Simulation summary

When CrIrPt2 (P4mm, tetragonal) is calculated with r2SCAN, the distance between the nearest chromium and iridium atoms is 2.63 Å, the distance between the nearest chromium and platinum atoms is 2.68 Å and the nearest-neighbour spacing d(Pt–Pt) is 2.72 Å.

When BaLaN3Zr (P21/m, monoclinic) is calculated with r2SCAN, the electron effective mass me* at 22° from a is 0.60 m₀, the electron effective mass along an axis tilted 4 degrees from [101] is 1.1 m₀ and the electron mass parallel to the b-axis is 1.5 m₀.

We ran r2SCAN on GaPt (P213, cubic) and found that its Ga-site Vzz is -4.50 ×10²¹ V/m², its Ga-site field-gradient asymmetry parameter is 0.00, its modulus of the gallium nuclear quadrupole coupling e²Qq/h is 18.6 MHz and its max. NQR freq. (Ga) is 9.29 MHz.

When CaNaS4Ta (P21/m, monoclinic) is calculated with r2SCAN+rVV10, the hole effective mass along the b axis is 0.62 m₀, the hole mass mh at 16 degrees from [10−1] is 2.0 m₀ and the hole mass mh at 7 degrees from [101] is 2.6 m₀.